Relaxed structures from a DFT study of C on O's site next to Si on Zr's site in ZrO2 (P21/c)

They can include metastable forms and reference structures, such as a clean host or a free molecule. Learned potentials proposed many of the starting structures, and made any amorphous part.

A periodic cell (CO95SiZr47, charge +3, net moment 1 μB), relaxed in r2SCAN:
144
Lattice="-4.2817 -10.4501 -5.2588 4.2817 -10.4501 5.2588 -11.1779 5.2251 5.2588" pbc="T T T"
Zr -3.372 -10.207 -3.737
O -4.954 -9.105 -2.767
O -4.467 -11.808 -2.536
O -4.471 -6.533 -2.494
O -7.769 -9.605 -1.882
O -2.621 -14.831 -1.789
O -2.634 -9.554 -1.838
O -2.448 -4.212 -1.696
Zr -6.044 -10.669 -1.547
Zr -6.104 -5.467 -1.534
Zr -3.807 -13.301 -1.088
Zr -8.985 -8.086 -1.119
Zr -3.802 -8.042 -1.106
O -2.058 -17.464 -0.835
O -7.244 -12.156 -0.825
O -2.092 -12.191 -0.818
O -7.261 -6.984 -0.834
O -12.433 -6.922 -0.782
O -2.083 -6.924 -0.776
C -2.907 -3.343 -0.802
O -5.42 -3.827 -0.207
O -0.189 -19.592 -0.123
O -5.387 -14.43 -0.117
O -0.256 -14.4 -0.06
O -10.566 -9.182 -0.109
O -5.393 -9.18 -0.147
O -0.236 -9.19 -0.1
O -0.188 -3.983 -0.103
O -10.565 -3.948 -0.107
O -0.007 -1.278 0.017
O -4.917 -11.721 0.094
O -10.075 -6.505 0.12
O -4.958 -6.451 0.109
O -2.829 -3.746 0.515
O -3.08 -13.934 0.826
O -8.208 -8.759 0.767
O -3.074 -8.705 0.794
O -13.352 -3.477 0.826
O -8.231 -3.512 0.805
Zr -1.332 -18.062 1.101
Zr -6.49 -12.835 1.091
Zr -1.384 -12.833 1.085
Zr -11.649 -7.618 1.123
Zr -6.523 -7.629 1.09
Zr -1.336 -7.639 1.113
Zr -11.635 -2.377 1.125
Zr -6.557 -2.404 1.131
Zr -1.25 -2.465 1.184
Zr -4.278 -15.466 1.529
Zr -9.409 -10.232 1.533
Zr -4.284 -10.218 1.493
Zr -4.268 -5.065 1.537
Zr -9.427 -5.021 1.527
Zr 0.949 -5.033 1.544
Zr -4.239 0.182 1.506
Zr 0.902 -15.445 1.555
Zr 0.911 -10.261 1.563
O -2.546 -1 1.705
O -2.504 -16.523 1.8
O -7.704 -11.363 1.839
O -2.531 -11.272 1.782
O -12.859 -6.099 1.818
O -7.704 -6.142 1.835
O -7.684 -0.87 1.821
O -2.563 -6.162 1.861
O -5.841 -14.326 2.512
O -10.99 -9.117 2.54
O -5.85 -9.087 2.499
O -0.644 -9.14 2.531
O -10.985 -3.891 2.528
O -5.818 -3.905 2.471
O -0.642 -3.902 2.528
O -5.822 1.324 2.515
O -0.646 -14.249 2.648
O -10.493 -11.812 2.744
O -5.35 -11.778 2.733
O -5.337 -6.541 2.735
O -5.352 -1.352 2.707
O -5.354 -17.024 2.75
O -10.526 -6.572 2.772
O -0.205 -6.587 2.756
O -10.464 -1.375 2.752
O -0.336 -11.897 2.852
O -3.413 -4.233 3.288
O -8.645 -14.764 3.416
O -3.519 -14.799 3.437
O -8.639 -9.532 3.424
O -3.534 -9.526 3.413
O -8.638 -4.345 3.427
O -8.645 0.88 3.45
O 1.633 -9.703 3.544
Zr -6.928 -15.893 3.747
Zr -12.06 -10.672 3.749
Zr -6.921 -10.651 3.725
Zr -1.871 -10.604 3.724
Zr -6.94 -5.45 3.737
Zr -1.769 -5.471 3.736
Zr -12.086 -5.438 3.742
Zr -6.922 -0.22 3.736
Zr -11.947 -0.288 3.78
Si -0.294 -13.117 4.045
Zr -4.718 -13.28 4.145
Zr -4.671 -2.826 4.125
Zr -9.819 2.383 4.143
Zr -9.788 -13.244 4.169
Zr -9.847 -8.063 4.185
Zr 0.477 -8.073 4.182
Zr -4.712 -8.029 4.162
Zr -9.827 -2.88 4.171
O -2.98 -12.179 4.435
O -8.118 -12.13 4.501
O -8.159 -6.91 4.521
O -2.992 -6.913 4.483
O -8.116 -1.749 4.462
O -6.267 -9.166 5.14
O -6.24 -3.954 5.12
O -1.109 -9.236 5.163
O -0.619 -11.867 5.268
O -10.923 -11.677 5.399
O -5.781 -11.71 5.376
O -10.954 -6.495 5.437
O -5.797 -6.496 5.369
O -0.623 -6.534 5.378
O -10.899 -1.307 5.397
O -5.773 -1.27 5.358
O -3.892 -3.535 5.999
O -9.071 -8.764 6.077
O -3.925 -8.728 6.055
O 1.221 -8.719 6.09
O -9.053 -3.579 6.105
O -9.108 1.764 6.097
Zr -7.34 -2.387 6.336
Zr -7.36 -7.636 6.381
Zr -2.205 -7.629 6.377
Zr -5.117 -10.22 6.769
Zr -5.074 -5.018 6.754
O -3.394 -6.125 7.098
O -8.524 -0.889 7.076
O -8.566 -11.308 7.163
O -8.625 -6.246 7.256
O -6.681 -9.122 7.779
O -6.701 -3.905 7.758
O -6.192 -6.565 7.982
Zr -7.686 -5.306 8.902
